First-principles data

When CuPt7 (space group Fm-3m, #225) is calculated with PBE, the compression modulus is 238 GPa. We ran r2SCAN+U on NiMnF6 (space group R-3) and found that its mass density is 4.12 g/cc and its decomposition energy (negative if stable) is -85 meV atom⁻¹.